Calculated properties

compound  symmetry  method  volume [Å³ per atom]
TmLi2In  Fm-3m  MACE-MPA-0 (machine-learned potential)  19.7